First-principles data

1. initially bare TiN(100), with N replaced by 2 O at 2.8 per nm², recoil ejection of TiO3 from the surface, 19.26 eV recoil along the outward surface normal applied to TiO3 as a unit, bridging ligands included, 3 Ti-N and 8 O-Ti surface bonds, Ti 1.64 Å beneath the topmost atom, 0.71 nm² supercell, T = 0 K, single MD trajectory: r2SCAN molecular dynamics sum of the sphere-projected local magnetic moments on the TiO3 at 8.57 fs 0.00 μ_B, sum of the sphere-projected local magnetic moments on the TiO3 at 17.62 fs 0.00 μ_B, sum of the sphere-projected local magnetic moments on the TiO3 at 27.25 fs 0.00 μ_B, sum of the sphere-projected local magnetic moments on the TiO3 at 39.85 fs 0.00 μ_B, sum of the sphere-projected local magnetic moments on the TiO3 at 54.91 fs 0.00 μ_B, sum of the sphere-projected local magnetic moments on the TiO3 at 76.51 fs 0.75 μ_B